{"compound": "CF2* on Rh(111)", "method": "rev-vdW-DF2", "shortest C–Rh bond length between adsorbate and surface [Å]": 2.03, "intramolecular F–C bond length of the adsorbed species [Å]": 1.37}